{"compound": "C₇H₁₄Ag₂N₄S₂", "space_group": "P1̄, no. 2", "method": "r2SCAN+rVV10 shifted to the HSE06 gap", "refractive index at 589 nm at 22° to the c axis": 1.74, "index of refraction at 12° to the b-axis for a wavelength of 589 nm": 1.75, "RI at 589 nm (vibration direction 21° from a)": 2.05}
{"compound": "Ni(N₂H₄)₃(NO₃)₂", "space_group": "P3̄c1, no. 165", "method": "r2SCAN+rVV10 shifted to the HSE06 gap", "ordinary refractive index at 589 nm": 1.75, "index of refraction along c at a wavelength of 589 nm": 1.59}
{"compound": "LiY₃GeS₇", "space_group": "P6₃, no. 173", "method": "r2SCAN shifted to the HSE06 gap", "ordinary refractive index at 589 nm": 2.65, "index of refraction along c at a wavelength of 589 nm": 2.69}
{"compound": "Cu₃I₂Cl", "space_group": "Imm2, no. 44", "method": "r2SCAN+rVV10 shifted to the HSE06 gap", "refractive index n along [100] at λ = 589 nm": 2.35, "refractive index along the b axis at 589 nm": 2.36, "index of refraction along c at a wavelength of 589 nm": 2.35}
{"compound": "KLiBe₂Cl₆", "space_group": "R3̄, no. 148", "method": "r2SCAN+rVV10 shifted to the HSE06 gap", "ordinary refractive index at 589 nm": 1.64, "index of refraction along c at a wavelength of 589 nm": 1.58}
{"compound": "CaCoAs₂O₇", "space_group": "P2₁/c, no. 14", "method": "r2SCAN+U shifted to the HSE06 gap", "refractive index at 589 nm at 44° to the c axis": 1.78, "refractive index along the b axis at 589 nm": 1.82, "RI at 589 nm (vibration direction 22° from a)": 1.82}
{"compound": "CaY2Po4", "space_group": "P2/m", "method": "r2SCAN+rVV10 shifted to the HSE06 gap", "refractive index at 589 nm at 29° to the c axis": 3.34, "refractive index along the b axis at 589 nm": 3.71, "RI at 589 nm (vibration direction 11° from a)": 3.96}
{"compound": "Rb₂Pu₂O₅", "space_group": "P4/mmm, no. 123", "method": "r2SCAN shifted to the HSE06 gap", "ordinary refractive index at 589 nm": 2.29, "index of refraction along c at a wavelength of 589 nm": 1.95}
{"compound": "CsRbAgAs", "space_group": "P21/m", "method": "r2SCAN+rVV10 shifted to the HSE06 gap", "RI at 589 nm (vibration direction 36° from a)": 2.62, "refractive index at 589 nm at 52° to the c axis": 3.26, "refractive index along the b axis at 589 nm": 3.60}
{"compound": "SnNbI₆", "space_group": "C2/m, no. 12", "method": "r2SCAN+rVV10 shifted to the HSE06 gap", "RI at 589 nm (vibration direction 23° from a)": 2.37, "refractive index at 589 nm at 31° to the c axis": 2.51, "index of refraction at 11° to the b-axis for a wavelength of 589 nm": 2.61}
{"compound": "Sr2FeAl3O8", "space_group": "P21", "method": "r2SCAN+U shifted to the HSE06 gap", "refractive index at 589 nm at 15° to the c axis": 1.70, "refractive index along the b axis at 589 nm": 1.71, "RI at 589 nm (vibration direction 19° from a)": 1.72}
{"compound": "K₂LiV₅O₁₄·5H₂O", "space_group": "P1̄, no. 2", "method": "r2SCAN shifted to the HSE06 gap", "RI at 589 nm (vibration direction 7° from a)": 2.03, "refractive index at 589 nm at 48° to the c axis": 2.04, "index of refraction at 35° to the b-axis for a wavelength of 589 nm": 2.08}
{"compound": "Ag₂Mo₂O₅(SeO₃)₂", "space_group": "C2/c, no. 15", "method": "r2SCAN shifted to the HSE06 gap", "refractive index at 589 nm nearly normal to the bc plane": 2.21, "refractive index along the b axis at 589 nm": 2.27, "refractive index at 589 nm at 9° to the c axis": 2.40}
{"compound": "C₁₈H₂₀Cd₂N₁₀O₁₂", "space_group": "P1̄, no. 2", "method": "r2SCAN+rVV10 shifted to the HSE06 gap", "refractive index at 589 nm at 39° to the c axis": 1.57, "index of refraction at 38° to the b-axis for a wavelength of 589 nm": 1.83, "refractive index at 589 nm at 52° to the c axis": 1.86}
{"compound": "C₁₂H₁₅N₃O₇S", "space_group": "P2₁, no. 4", "method": "r2SCAN+rVV10 shifted to the HSE06 gap", "refractive index n along [100] at λ = 589 nm": 1.60, "refractive index along the b axis at 589 nm": 1.91, "refractive index n for 589 nm light polarised normal to (001)": 1.99}
{"compound": "Ge₂SiF₈", "space_group": "C2/m, no. 12", "method": "r2SCAN+rVV10 shifted to the HSE06 gap", "refractive index approximately perpendicular to (001) at a wavelength of 589 nm": 1.58, "refractive index along the b axis at 589 nm": 1.63, "RI at 589 nm (vibration direction 6° from a)": 1.63}
{"compound": "Rb2Au2P2S6", "space_group": "C2/m", "method": "r2SCAN+rVV10 shifted to the HSE06 gap", "RI at 589 nm (vibration direction 6° from a)": 2.32, "refractive index along the b axis at 589 nm": 2.45, "refractive index approximately perpendicular to (001) at a wavelength of 589 nm": 2.46}
{"compound": "BiMgF5", "space_group": "Immm", "method": "r2SCAN shifted to the HSE06 gap+SOC", "refractive index n along [100] at λ = 589 nm": 1.63, "refractive index along the b axis at 589 nm": 1.59, "index of refraction along c at a wavelength of 589 nm": 1.64}
{"compound": "C₁₄H₈AgN₅", "space_group": "C2/c, no. 15", "method": "r2SCAN+rVV10 shifted to the HSE06 gap", "refractive index at 589 nm at 41° to the c axis": 1.67, "refractive index along the b axis at 589 nm": 2.04, "RI at 589 nm (vibration direction 48° from a)": 2.14}
{"compound": "BaMgF₄", "space_group": "Cmc2₁, no. 36", "method": "r2SCAN shifted to the HSE06 gap", "refractive index n along [100] at λ = 589 nm": 1.49, "refractive index along the b axis at 589 nm": 1.48, "index of refraction along c at a wavelength of 589 nm": 1.49, "lab value": "refractive index 1.448 (single crystal, at 644.025 nm, least principal value, 295 K), refractive index 1.4604 (at 1064 nm, along c)"}
{"compound": "LiTl2PaS4", "space_group": "P2/m", "method": "r2SCAN+rVV10 shifted to the HSE06 gap", "RI at 589 nm (vibration direction 32° from a)": 2.73, "refractive index along the b axis at 589 nm": 2.83, "refractive index at 589 nm at 15° to the c axis": 3.10}
{"compound": "KNaCdO₂", "space_group": "C2/m, no. 12", "method": "r2SCAN shifted to the HSE06 gap", "refractive index at 589 nm at 3° to the c axis": 1.83, "refractive index at 589 nm nearly normal to the bc plane": 2.04, "refractive index along the b axis at 589 nm": 2.12}
{"compound": "Sr2CuAgSb2", "space_group": "P-6m2", "method": "r2SCAN+rVV10 shifted to the HSE06 gap", "ordinary refractive index at 589 nm": 4.63, "index of refraction along c at a wavelength of 589 nm": 3.98}
{"compound": "Rb2FeTe2", "space_group": "Ibam", "method": "r2SCAN+rVV10 shifted to the HSE06 gap", "refractive index n along [100] at λ = 589 nm": 2.18, "refractive index along the b axis at 589 nm": 2.20, "index of refraction along c at a wavelength of 589 nm": 3.48}
{"compound": "Cs₄CdZnPb₂", "space_group": "C2/m, no. 12", "method": "r2SCAN shifted to the HSE06 gap+SOC", "refractive index at 589 nm at 14° to the c axis": 2.56, "RI at 589 nm (vibration direction 15° from a)": 2.94, "refractive index along the b axis at 589 nm": 2.47}
{"compound": "BaFeRhO₆", "space_group": "P312, no. 149", "method": "r2SCAN+U shifted to the HSE06 gap", "ordinary refractive index at 589 nm": 3.08, "index of refraction along c at a wavelength of 589 nm": 2.84}
{"compound": "Cd2NiPaO6", "space_group": "C2/m", "method": "r2SCAN+U shifted to the HSE06 gap", "RI at 589 nm (vibration direction 48° from a)": 2.27, "refractive index along the b axis at 589 nm": 2.47, "refractive index at 589 nm at 17° to the c axis": 2.53}
{"compound": "Mn₂PaTaO₈", "space_group": "Imm2, no. 44", "method": "r2SCAN+U shifted to the HSE06 gap", "refractive index n along [100] at λ = 589 nm": 2.54, "refractive index along the b axis at 589 nm": 2.85, "index of refraction along c at a wavelength of 589 nm": 3.56}
{"compound": "NiSb₂F₈", "space_group": "C2/c, no. 15", "method": "r2SCAN+U shifted to the HSE06 gap", "refractive index along the b axis at 589 nm": 1.57, "refractive index at 589 nm at 6° to the c axis": 1.57, "refractive index at 589 nm nearly normal to the bc plane": 1.60}
{"compound": "CrSnRuO₆", "space_group": "P4₂nm, no. 102", "method": "r2SCAN+U shifted to the HSE06 gap", "ordinary refractive index at 589 nm": 2.68, "index of refraction along c at a wavelength of 589 nm": 3.48}
{"compound": "CsKCoBr4", "space_group": "P21/m", "method": "r2SCAN+U+rVV10 shifted to the HSE06 gap", "refractive index at 589 nm nearly normal to the bc plane": 1.75, "refractive index at 589 nm nearly normal to the ac plane": 1.76, "refractive index at 589 nm at 10° to the c axis": 1.77}
{"compound": "Ag₂In₂GeO₆", "space_group": "C2/m, no. 12", "method": "r2SCAN shifted to the HSE06 gap", "refractive index at 589 nm at 17° to the c axis": 2.01, "RI at 589 nm (vibration direction 10° from a)": 2.04, "refractive index along the b axis at 589 nm": 2.06}